We ran rev-vdW-DF2 on Al substituting for Ge (site 1 of 4) in Ge4SSe3 (Pm) (12.5% Al) and found that its theoretical gap between filled and empty levels is 0.000 eV.
We ran DFT (PBE) on neutral interstitial nitrogen (N(i)) in B2 RuTi (Pm-3m, no. 221) (32-atom cell) and found that its density of states within about 0.4 eV of the Fermi level is 0.336 states/eV per atom.